DFT results

Sc$_2$InGe [P2$_1$/m, no. 11]
functional: r2SCAN
small-sphere absorption in water over the 400–700 nm range: 15 μm²/μm³
small-sphere absorption in water over the 700–1350 nm range: 7.9 μm²/μm³

Er$_3$NiAl$_3$Ge$_2$ [P$\bar{6}$2m, no. 189]
functional: r2SCAN
small-sphere absorption in water over the 400–700 nm range: 11 μm²/μm³
small-sphere absorption in water over the 700–1350 nm range: 4.2 μm²/μm³

Co3IrSe8 [C2/m]
functional: r2SCAN+rVV10
small-sphere absorption in water over the 400–700 nm range: 18 μm²/μm³
small-sphere absorption in water over the 700–1350 nm range: 7.3 μm²/μm³

Sc4GeSe2S [P2/m]
functional: r2SCAN
small-sphere absorption in water over the 400–700 nm range: 19 μm²/μm³
small-sphere absorption in water over the 700–1350 nm range: 14 μm²/μm³